Calculated properties

| compound | system | method | remark | Cu 2p3/2 core-level binding energy (CLBE, Fermi-level reference, aligned to one measured peak) [eV] | Cu 2p3/2 chemical shift referenced to the substrate's own Cu 2p3/2 line [eV] | Cu 2p3/2 XPS shift due to initial-state effects, measured from the substrate's own peak [eV] | final-state component of the Cu 2p3/2 CLS (referenced to the substrate line) [eV] |
|---|---|---|---|---|---|---|---|
| bare Cu(111) | surface Cu atom (bonded to 9 Cu, and to N of the adsorbate; 0.3 Å above the adsorbate-free surface's top heavy atom; one of 2 alike) beside intact adsorbed Zr(NEtMe)4, coverage 0.67 per nm² | r2SCAN ΔSCF on r2SCAN+rVV10 geometries | its lab check passed, but had no case like this | 932.56 | -0.24 | -0.20 | -0.04 |